According to hybrid DFT (HSE06), KAl2BiO6 (#146) (at a pressure of 8 GPa) has a calculated smallest valence-to-conduction band gap at the same k-point of 1.640 eV.